Simulation summary

According to r2SCAN and HSE06, monoclinic Ba2CaCuGa2F14 [C2/c] has a highest polar longitudinal frequency of 588 cm-1.
According to r2SCAN meta-GGA, Sr2GeO4 [P21/c] has a highest polar longitudinal frequency of 841 cm-1.
According to r2SCAN meta-GGA, Ag3Bi3SnS8 [R-3m] has a highest polar longitudinal frequency of 268 cm-1.
According to r2SCAN meta-GGA, orthorhombic PbSc2S4 [Pnma] has a highest polar longitudinal frequency of 385 cm-1.
According to r2SCAN meta-GGA, tetragonal ErZnAsO [P4/nmm] has a highest polar longitudinal frequency of 555 cm-1.
At the r2SCAN and r2SCAN+rVV10 level, BiInSe3 [Cmc21] shows a highest polar longitudinal frequency of 203 cm-1.
According to r2SCAN and r2SCAN+rVV10, tetragonal Sr4As2O [I4/mmm] has a highest polar longitudinal frequency of 404 cm-1.
At the r2SCAN meta-GGA level, tetragonal BaZrO3 [I4/mcm] shows a highest polar longitudinal frequency of 691 cm-1.
At the r2SCAN and r2SCAN+rVV10 level, Ag2SiSe3 [Cc] shows a highest polar longitudinal frequency of 479 cm-1.
At the r2SCAN and r2SCAN+rVV10 level, rhombohedral Bi2GeSe4 [R3m] shows a highest polar longitudinal frequency of 202 cm-1.
At the r2SCAN meta-GGA level, cubic K3SbO3 [P213] shows a highest polar longitudinal frequency of 683 cm-1.
At the r2SCAN meta-GGA level, monoclinic CuScS2 [P2/m] shows a highest polar longitudinal frequency of 380 cm-1.